Calculated properties

Hf6N (P-31m) by the bands' velocities (r²SCAN, with PBEsol's spin-orbit correction) => plasma energy ħω_p calculated with r2SCAN, including any SOC shift 2.32 eV
V4W3Al (Pmmm) by the bands' velocities (r²SCAN, with PBEsol's spin-orbit correction) => plasma energy ħω_p calculated with r2SCAN, including any SOC shift 3.30 eV
BaPtSb (P-6m2) by the bands' velocities (r²SCAN, with PBEsol's spin-orbit correction) => plasma energy ħω_p calculated with r2SCAN, including any SOC shift 4.25 eV
Ti2TaC2 (C2/c) by the bands' velocities (r²SCAN, with PBEsol's spin-orbit correction) => plasma energy ħω_p calculated with r2SCAN, including any SOC shift 3.86 eV
Hf2Ti3C4 (C2/m) by the bands' velocities (r²SCAN, with PBEsol's spin-orbit correction) => plasma energy ħω_p calculated with r2SCAN, including any SOC shift 3.49 eV
hexagonal OsB by the bands' velocities (r²SCAN, with PBEsol's spin-orbit correction) => plasma energy ħω_p calculated with r2SCAN, including any SOC shift 6.51 eV
SrCu4Sn2 (I4/mcm) by the bands' velocities (r²SCAN, with PBEsol's spin-orbit correction) => plasma energy ħω_p calculated with r2SCAN, including any SOC shift 4.75 eV
HfZrC (Imma), spin-orbit: if heavy by the bands' velocities (r²SCAN, with PBEsol's spin-orbit correction) => plasma energy ħω_p calculated with r2SCAN, including any SOC shift 2.83 eV
Ba2PdSn3 (P6/mmm), spin-orbit: if heavy by the bands' velocities (r²SCAN, with PBEsol's spin-orbit correction) => plasma energy ħω_p calculated with r2SCAN, including any SOC shift 2.22 eV
ZrW7 (Im-3m) by the bands' velocities (r²SCAN, with PBEsol's spin-orbit correction) => plasma energy ħω_p calculated with r2SCAN, including any SOC shift 6.16 eV
Lu2NS (P63/mmc) by the bands' velocities (r²SCAN, with PBEsol's spin-orbit correction) => plasma energy ħω_p calculated with r2SCAN, including any SOC shift 4.17 eV
Ta2MoB2 (P4/mbm) by the bands' velocities (r²SCAN, with PBEsol's spin-orbit correction) => plasma energy ħω_p calculated with r2SCAN, including any SOC shift 3.06 eV
rock-salt ScSb by the bands' velocities (r²SCAN, with PBEsol's spin-orbit correction) => plasma energy ħω_p calculated with r2SCAN, including any SOC shift 2.58 eV
Ta2N (P-3m1) by the bands' velocities (r²SCAN, with PBEsol's spin-orbit correction) => plasma energy ħω_p calculated with r2SCAN, including any SOC shift 6.14 eV
Sn2Te3 (P-3m1) by the bands' velocities (r²SCAN, with PBEsol's spin-orbit correction) => plasma energy ħω_p calculated with r2SCAN, including any SOC shift 3.54 eV
CaMgPt (Pnma) by the bands' velocities (r²SCAN, with PBEsol's spin-orbit correction) => plasma energy ħω_p calculated with r2SCAN, including any SOC shift 3.94 eV